First-principles data

At the DFT-PBE level, SnWO5 in Pmn21 (-2.4% uniaxial strain along [001]) shows an electron effective mass m* of 0.69 m0.
At the GLLB-SC level, K3Cu3As2 in R-3m (-1.5% biaxial strain in the (0001) plane) shows an electron effective mass m* of 0.45 m0.
According to DFT-PBE, HfZrO4 in Pc (+2.25% biaxial strain in the (010) plane) has an electron effective mass m* of 2.00 m0.
At the DFT-PBEsol level, W3MoSe6Te2 in Pmm2 (-1% uniaxial strain along [001]) (remark: doubtful: the k-points may have missed a band edge, or a crossing of bands) shows an electron effective mass m* of 0.61 m0.
At the DFT-r2SCAN level, Al2AsSb in R3m (+0.8% biaxial strain in the (0001) plane) shows an electron effective mass m* of 0.12 m0.
At the DFT-r2SCAN level, nitratine (NaNO3) in R-3c (+0.5% uniaxial strain along [11-20]) shows an electron effective mass m* of 2.52 m0.
According to PBE+D3(BJ), GeSi3O8 in C2/m has an electron effective mass m* of 0.45 m0.
According to DFT-PBEsol, HgTiO3 in Imma has an electron effective mass m* of 0.41 m0.
According to r2SCAN+D3(BJ), an atomically thin sheet of GaSe has an electron effective mass m* of 0.17 m0.
According to rSCAN, InAl5P6 in Cm (on the lattice of GaAl5P6) (remark: doubtful) has an electron effective mass m* of 0.34 m0.
At the r2SCAN+D4 level, BiOBr in Pnma (+2.25% biaxial strain in the (001) plane, other dimensions held) shows an electron effective mass m* of 0.62 m0.
At the DFT-r2SCAN level, HfZrGe2O8 in Amm2 shows an electron effective mass m* of 0.29 m0.
At the WC level, cubic perovskite YAlO3 shows an electron effective mass m* of 0.45 m0.
At the DFT (LDA) level, ZrSiC2 in P3m1 (+1.6% biaxial strain in the (0001) plane, other dimensions held) shows an electron effective mass m* of 0.73 m0.
At the DFT-PBEsol level, SrAl2HfO6 in I-42m (on the lattice of BaAl2HfO6) shows an electron effective mass m* of 1.27 m0.
According to DFT (LDA), Ru2Ge3 in P-4c2 (+0.75% biaxial strain in the (001) plane) (remark: doubtful: the gap is so narrow that the bands may be inverted) has an electron effective mass m* of 2.06 m0.